DFT results

reaction [Au(OH)(H2O)3]²⁺ ⇌ [Au(OH)2(H2O)2]⁺ + H⁺ in aqueous solution by ωB97M-V/SMD//B3LYP-D4 with 12 explicit outer waters (remark: this method missed its lab check; the method's mean absolute error on like measurements is 1.6 log units) -> acid dissociation exponent at 25 °C -2.1, Δ_rG° at 25 °C -12.2 kJ/mol
the aqueous equilibrium [Ru(HO2)(OH)3(H2O)2] ⇌ [Ru(HO2)(OH)4(H2O)]⁻ + H⁺, ligand, in any protonation state: peroxide by r²SCAN-D4/SMD//B3LYP-D4 with 12 explicit outer waters (remark: the same calculation in ωB97M-V/SMD missed its lab check; the method's mean absolute error on like measurements is 2.6 log units) -> acid dissociation exponent at 25 °C 4.1
aqueous equilibrium [VOF3(OH)(H2O)]⁻ ⇌ [VO2F3]²⁻ + H2O + H⁺ by ωB97M-V/SMD//B3LYP-D4 with 12 explicit outer waters plus a DLPNO-CCSD(T) correction found without them (remark: the same calculation in ωB97M-V/SMD missed its lab check; the method's mean absolute error on like measurements is 1.9 log units; a large T1 diagnostic) -> acid dissociation exponent at 25 °C 0.0
aqueous equilibrium HBr ⇌ Br⁻ + H⁺ by ωB97M-V/SMD//B3LYP-D4 with 12 explicit outer waters plus a DLPNO-CCSD(T) correction found without them (remark: the method's mean absolute error on like measurements is 1.0 log units; a species often fell apart among outer waters) -> acid dissociation exponent at 25 °C -11.2